First-principles data

ordered Hf2.5Zr0.5Se4 [P1], +1% strain applied along the [001] axis | PET-MAD-S 1.6 (machine-learned potential) | energy difference ΔE with respect to the unstrained lattice: 0.907 meV per atom | uniaxial stress σ (positive in tension): 1.278 GPa